First-principles data

Calculations on the reaction C6H6 → C6H5* + H* (by C-H scission) on clean Mo(110) surface (surface cell area 1.12 nm², p = 10 Pa) with transition-state theory on optB88-vdW//r2SCAN+rVV10 (remark: r2SCAN+rVV10 missed its lab check on sticking probabilities; assumes that the H is carried off) yield a log₁₀ of the net reaction rate per surface site (s⁻¹) at 150 °C, side reactions ignored of 4.1, a log₁₀ of the net reaction rate per surface site (s⁻¹) at 250 °C, side reactions ignored of 4.4, a log₁₀ of the net reaction rate per surface site (s⁻¹) at 350 °C, side reactions ignored of 4.4 and a log₁₀ of the net reaction rate per surface site (s⁻¹) at 450 °C, side reactions ignored of 4.3.
Calculations on the reaction O-H* + ZrCp(NMe2)3 → O-Zr(C5H5)(NMe2)2* + HNMe2 (ZrCp(NMe2)3 = (cyclopentadienyl)tris(dimethylamido)zirconium) on amorphous HfO2 with 6.7 OH per nm² (1.19 nm² cell, gas at 10 Pa) with transition-state theory on r2SCAN+rVV10 (remark: this method missed its lab check on sticking probabilities; an upper limit; includes a rearrangement of the surface; no saddle was found; one patch of a glass that a learned potential made) yield a log₁₀ of the net reaction rate per surface site (s⁻¹) at 150 °C, side reactions ignored of 4.2, a log₁₀ of the net reaction rate per surface site (s⁻¹) at 250 °C, side reactions ignored of 4.1, a log₁₀ of the net reaction rate per surface site (s⁻¹) at 350 °C, side reactions ignored of 4.1 and a log₁₀ of the net reaction rate per surface site (s⁻¹) at 450 °C, side reactions ignored of 4.0.
With transition-state theory on optB88-vdW//r2SCAN+rVV10, we obtain for the reaction O-[C3H9Si]* + WCl5 → O-WCl4* + [C3H9Si]Cl at a full inhibitor layer of (dimethylamino)trimethylsilane (bound by SiMe3(NMe2) + H* → SiC3H9* + C2H7N; 2.7 per nm²), less one molecule per cell, on amorphous Al₂O₃ surface with an OH density of 7.2 nm⁻² (surface cell area 1.11 nm², p = 10 Pa) (remark: not checked against measurements; one patch of a glass that a learned potential made; the slab has a lower form; with estimated vibrations) a log₁₀ of the net reaction rate per surface site (s⁻¹) at 250 °C, side reactions ignored of -2.0, a log₁₀ of the net reaction rate per surface site (s⁻¹) at 400 °C, side reactions ignored of -1.3 and a log₁₀ of the net reaction rate per surface site (s⁻¹) at 550 °C, side reactions ignored of -1.2.
Calculations on the reaction Mo(cht)(CO)2* + H2 → Mo(cht)(CO)2(H2) (which leaves the surface) on amorphous Si₃N₄ surface with NH₂ and NH densities of 4.3 and 4.3 nm⁻², respectively, bearing Mo(cht)(CO)₂* formed from Mo(cht)(CO)₃ by CO elimination (surface cell area 1.16 nm², p = 10 Pa) with transition-state theory on rev-vdW-DF2//r2SCAN+rVV10 (remark: not checked against measurements; a lower path may exist; its edge-sharing tetrahedra may be unusually reactive; one patch of a glass that a learned potential made; the slab has a lower form) yield a log₁₀ of the net reaction rate per surface site (s⁻¹) at 150 °C, side reactions ignored of -8.5, a log₁₀ of the net reaction rate per surface site (s⁻¹) at 250 °C, side reactions ignored of -6.1, a log₁₀ of the net reaction rate per surface site (s⁻¹) at 350 °C, side reactions ignored of -4.5 and a log₁₀ of the net reaction rate per surface site (s⁻¹) at 450 °C, side reactions ignored of -3.3.
Calculations on the reaction O-H* + Mo(NMe2)4 → O-Mo(NMe2)3* + HNMe2 (Mo(NMe2)4 = tetrakis(dimethylamido)molybdenum) on TiN(111) with a full monolayer of O at the next-layer N lattice sites and 1/3 ML H bonded to O (surface cell area 0.93 nm², p = 10 Pa) with transition-state theory on r2SCAN+rVV10 (remark: this method missed its lab check on sticking probabilities; a lower, reacted state exists; from a constrained structure, not a true saddle; with estimated vibrations) yield a log₁₀ of the net reaction rate per surface site (s⁻¹) at 150 °C, side reactions ignored of 4.2, a log₁₀ of the net reaction rate per surface site (s⁻¹) at 250 °C, side reactions ignored of 4.1, a log₁₀ of the net reaction rate per surface site (s⁻¹) at 350 °C, side reactions ignored of 3.5 and a log₁₀ of the net reaction rate per surface site (s⁻¹) at 450 °C, side reactions ignored of 2.6.
With transition-state theory on r2SCAN+rVV10, we obtain for the reaction O-H* + MoO2Cl2 → O-MoO2Cl* + HCl at a full inhibitor layer of trimethoxy(propyl)silane (bound by Si(nPr)(OMe)3 + H* → SiC5H13O2* + CH4O; 2.3 per nm²), less one molecule per cell, on hydroxylated m-ZrO₂(1̄11) surface (4.5 bridging OH/nm²) (surface cell area 1.33 nm², p = 10 Pa) (remark: not checked against measurements; an unconfirmed saddle; with estimated vibrations) a log₁₀ of the net reaction rate per surface site (s⁻¹) at 250 °C, side reactions ignored of 4.2, a log₁₀ of the net reaction rate per surface site (s⁻¹) at 400 °C, side reactions ignored of 4.2 and a log₁₀ of the net reaction rate per surface site (s⁻¹) at 550 °C, side reactions ignored of 4.1.
With transition-state theory on r2SCAN+rVV10, we obtain for the reaction Mo(PhEt)2 → C16H19Mo* + H* (by C-H scission; Mo(PhEt)2 = bis(ethylbenzene)molybdenum) at a full inhibitor layer of aniline (bound by aniline → C6H6N* + ½ H2; 2.0 per nm²), less one molecule per cell, on bare W(110) (1.48 nm² cell, gas at 10 Pa) (remark: not checked against measurements; a structure isn't fully relaxed; assumes that the H is carried off; with estimated vibrations) a log₁₀ of the net reaction rate per surface site (s⁻¹) at 150 °C, side reactions ignored of 4.2, a log₁₀ of the net reaction rate per surface site (s⁻¹) at 250 °C, side reactions ignored of 4.1 and a log₁₀ of the net reaction rate per surface site (s⁻¹) at 350 °C, side reactions ignored of 4.1.
Calculations on the reaction Hf(NMe2)4 → Hf(NMe2)3* + NMe2* (Hf(NMe2)4 = tetrakis(dimethylamido)hafnium) at a full inhibitor layer of ethanethiol (bound by EtSH → C2H5S* + ½ H2; 6.1 per nm²), less one molecule per cell, on clean Cu(111) surface (surface cell area 1.48 nm², p = 10 Pa) with transition-state theory on rev-vdW-DF2//r2SCAN+rVV10 (remark: not checked against measurements; from a constrained structure, not a true saddle; the final products' energy is unknown; with estimated vibrations) yield a log₁₀ of the net reaction rate per surface site (s⁻¹) at 150 °C, side reactions ignored of -31.9, a log₁₀ of the net reaction rate per surface site (s⁻¹) at 250 °C, side reactions ignored of -26.9 and a log₁₀ of the net reaction rate per surface site (s⁻¹) at 350 °C, side reactions ignored of -23.4.
With transition-state theory on r2SCAN+rVV10, we obtain for the reaction [C4H9O3P]H* + MoCl5 → [C4H9O3P]MoCl4* + HCl at a full inhibitor layer of butylphosphonic acid (bound by BuPO3H2 + H* → PC4H10O3* + H2; 5.1 per nm²) on H/Si(100)-(2×1) at one H per dimer atom (surface cell area 1.18 nm², p = 10 Pa) (remark: not checked against measurements; a chelated product may be lower; from a constrained structure, not a true saddle; its electronic state is in doubt; the separated products may be too high; the true top may be higher; with estimated vibrations) a log₁₀ of the net reaction rate per surface site (s⁻¹) at 250 °C, side reactions ignored of -14.6, a log₁₀ of the net reaction rate per surface site (s⁻¹) at 400 °C, side reactions ignored of -11.4 and a log₁₀ of the net reaction rate per surface site (s⁻¹) at 550 °C, side reactions ignored of -9.3.
Calculations on the reaction O-H* + Ru(dmpd)2 → O-Ru(dmpd)* + Hdmpd (Ru(dmpd)2 = bis(2,4-dimethylpentadienyl)ruthenium) on amorphous TiO₂ surface with an OH density of 4.1 nm⁻² (surface cell area 1.46 nm², p = 10 Pa) with transition-state theory on r2SCAN+rVV10 (remark: this method missed its lab check on sticking probabilities; one patch of a glass that a learned potential made; the product can fall back, so it assumes a further step that takes 1 s) yield a log₁₀ of the net reaction rate per surface site (s⁻¹) at 150 °C, side reactions ignored of 0.0, a log₁₀ of the net reaction rate per surface site (s⁻¹) at 250 °C, side reactions ignored of 0.4, a log₁₀ of the net reaction rate per surface site (s⁻¹) at 350 °C, side reactions ignored of 1.2 and a log₁₀ of the net reaction rate per surface site (s⁻¹) at 450 °C, side reactions ignored of 1.5.
Calculations on the reaction aniline → C6H6N* + H* (by C-H scission) on bare Ru(0001) (1.01 nm² cell, gas at 10 Pa) with transition-state theory on rev-vdW-DF2//r2SCAN+rVV10 (remark: this method missed its lab check on sticking probabilities; assumes that the H is carried off) yield a log₁₀ of the net reaction rate per surface site (s⁻¹) at 150 °C, side reactions ignored of 3.8, a log₁₀ of the net reaction rate per surface site (s⁻¹) at 250 °C, side reactions ignored of 4.4, a log₁₀ of the net reaction rate per surface site (s⁻¹) at 350 °C, side reactions ignored of 4.3 and a log₁₀ of the net reaction rate per surface site (s⁻¹) at 450 °C, side reactions ignored of 4.3.
Calculations on the reaction SiMe3(NMe2) → SiC5H15N(H)* (in which the surface's O-H bond parts, with what it took from the surface in brackets; SiMe3(NMe2) = (dimethylamino)trimethylsilane) on OH/H₂O-terminated GaN(0001), with OH on 3/4 and H₂O on 1/4 of the topmost Ga atoms (surface cell area 1.05 nm², p = 10 Pa) with transition-state theory on ωB97M-V//r2SCAN+rVV10 (remark: r2SCAN+rVV10 missed its lab check on sticking probabilities; no saddle was found; the polar slab has an unscreened field; the product can fall back, so it assumes a further step that takes 1 s; the slab has a lower form) yield a log₁₀ of the net reaction rate per surface site (s⁻¹) at 150 °C, side reactions ignored of -5.5, a log₁₀ of the net reaction rate per surface site (s⁻¹) at 250 °C, side reactions ignored of -7.2, a log₁₀ of the net reaction rate per surface site (s⁻¹) at 350 °C, side reactions ignored of -8.4 and a log₁₀ of the net reaction rate per surface site (s⁻¹) at 450 °C, side reactions ignored of -9.2.
Calculations on the reaction O-H* + Hf(NEtMe)4 → O-Hf(NEtMe)3* + HNEtMe (Hf(NEtMe)4 = tetrakis(ethylmethylamido)hafnium) at a full inhibitor layer of (dimethylamino)trimethylsilane (bound by SiMe3(NMe2) + H* → SiC3H9* + C2H7N; 2.8 per nm²), less one molecule per cell, on amorphous SiO₂ surface with an OH density of 4.1 nm⁻² (surface cell area 1.45 nm², p = 10 Pa) with transition-state theory on r2SCAN+rVV10 (remark: not checked against measurements; from a constrained structure, not a true saddle; one patch of a glass that a learned potential made; the slab has a lower form; with estimated vibrations) yield a log₁₀ of the net reaction rate per surface site (s⁻¹) at 150 °C, side reactions ignored of -3.1, a log₁₀ of the net reaction rate per surface site (s⁻¹) at 250 °C, side reactions ignored of -4.1 and a log₁₀ of the net reaction rate per surface site (s⁻¹) at 350 °C, side reactions ignored of -4.7.
Calculations on the reaction MoCl5 → MoCl4* + Cl* at a full inhibitor layer of acetylacetone (enol) (bound by Hacac + OH* → C5H7O2* + H2O; 3.1 per nm²) on amorphous Ta₂O₅ surface with an OH density of 4.7 nm⁻² (surface cell area 1.27 nm², p = 10 Pa) with transition-state theory on r2SCAN+rVV10 (remark: not checked against measurements; a product has no bond to the surface, and might desorb; a surface atom is drawn up, over an unknown barrier; from a constrained structure, not a true saddle; one patch of a glass that a learned potential made; other bonds change too; the product can fall back, so it assumes a further step that takes 1 s; the slab has a lower form; with estimated vibrations) yield a log₁₀ of the net reaction rate per surface site (s⁻¹) at 250 °C, side reactions ignored of 3.8, a log₁₀ of the net reaction rate per surface site (s⁻¹) at 400 °C, side reactions ignored of 3.1 and a log₁₀ of the net reaction rate per surface site (s⁻¹) at 550 °C, side reactions ignored of 1.4.
Calculations on the reaction Ru(dmbd)(CO)3 → C9H9O3Ru* + H* (by C-H scission; Ru(dmbd)(CO)3 = tricarbonyl(2,3-dimethylbutadiene)ruthenium) on clean Pt(111) surface (surface cell area 1.07 nm², p = 10 Pa) with transition-state theory on optB88-vdW//r2SCAN+rVV10 (remark: r2SCAN+rVV10 missed its lab check on sticking probabilities; assumes that the H is carried off; its electronic state is in doubt; the adsorbed molecule has a nearly broken bond; with estimated vibrations) yield a log₁₀ of the net reaction rate per surface site (s⁻¹) at 150 °C, side reactions ignored of 4.2, a log₁₀ of the net reaction rate per surface site (s⁻¹) at 250 °C, side reactions ignored of 4.1, a log₁₀ of the net reaction rate per surface site (s⁻¹) at 350 °C, side reactions ignored of 4.1 and a log₁₀ of the net reaction rate per surface site (s⁻¹) at 450 °C, side reactions ignored of 4.1.
With transition-state theory on r2SCAN+rVV10, we obtain for the reaction MoOF4 → MoOF3* + F* on Cu₂O(100) with bridging OH at an areal density of 5.6/nm², standing in for copper's native oxide (surface cell area 1.43 nm², p = 10 Pa) (remark: this method missed its lab check on sticking probabilities; a lower path may exist; an electron probably moves on adsorption; the product can fall back, so it assumes a further step that takes 1 s; with estimated vibrations) a log₁₀ of the net reaction rate per surface site (s⁻¹) at 150 °C, side reactions ignored of -8.0, a log₁₀ of the net reaction rate per surface site (s⁻¹) at 250 °C, side reactions ignored of -6.5, a log₁₀ of the net reaction rate per surface site (s⁻¹) at 350 °C, side reactions ignored of -5.6 and a log₁₀ of the net reaction rate per surface site (s⁻¹) at 450 °C, side reactions ignored of -6.0.
With transition-state theory on rev-vdW-DF2//r2SCAN+rVV10, we obtain for the reaction Ru(tmm)(CO)3 → Ru(tmm)(CO)2* + CO* (Ru(tmm)(CO)3 = tricarbonyl(trimethylenemethane)ruthenium) at a full inhibitor layer of 3-hexyne (bound by hexyne → C6H9* + H*; 2.6 per nm²), less one molecule per cell, on clean C54-TiSi₂(001) surface (surface cell area 1.57 nm², p = 10 Pa) (remark: not checked against measurements; other bonds change too; the product can fall back, so it assumes a further step that takes 1 s; the slab has a lower form; with estimated vibrations) a log₁₀ of the net reaction rate per surface site (s⁻¹) at 150 °C, side reactions ignored of 0.1, a log₁₀ of the net reaction rate per surface site (s⁻¹) at 250 °C, side reactions ignored of -2.9 and a log₁₀ of the net reaction rate per surface site (s⁻¹) at 350 °C, side reactions ignored of -4.8.
Calculations on the reaction Ge2H6 → GeH2(GeH3)* + H* (opening one of the surface's Si-Ge bonds) on Si₀.₅Ge₀.₅(100)-2×1 surface with one hydrogen atom bonded to each end of every dimer (surface cell area 1.22 nm², p = 10 Pa) with transition-state theory on optB88-vdW//r2SCAN+rVV10 (remark: r2SCAN+rVV10 missed its lab check on sticking probabilities; one random arrangement of the alloy; with estimated vibrations) yield a log₁₀ of the net reaction rate per surface site (s⁻¹) at 150 °C, side reactions ignored of -15.8, a log₁₀ of the net reaction rate per surface site (s⁻¹) at 250 °C, side reactions ignored of -12.6, a log₁₀ of the net reaction rate per surface site (s⁻¹) at 350 °C, side reactions ignored of -10.4 and a log₁₀ of the net reaction rate per surface site (s⁻¹) at 450 °C, side reactions ignored of -8.8.